{"compound": "C20H28Cu3N4O16", "space_group": "P-1", "method": "r²SCAN+rVV10", "T_MF [K]": 31, "θ_CW [K]": -22, "energy span of the magnon dispersion [meV]": 16}